Computed values

DFT-HSE06 run on ordered BeSi0.75Ge0.25P0.5Sb0.5As (#1) (remark: doubtful: it includes the strain energy of another functional's geometry) finished: enthalpy of mixing ΔH_mix from the P1 end members Be2Ge2PSbAs2 and Be2Si2PSbAs2 = -1.813 meV/atom